With LAK on r²SCAN geometries, we obtain for an O atom (bonded to 4 In; 3.97 Å from the defect) at interstitial H (charge +1; as a hydroxyl; nearest metals Ga at 2.4 Å, In at 2.7 Å, Ga at 2.8 Å, Zn at 2.9 Å and In at 3.5 Å) in a-InGaZnO$_{4}$ at a low density of 5.53 g/cm³ (remark: such values missed their lab check; a learned potential made the glass) a C_Q(¹⁷O) of 2.01 MHz.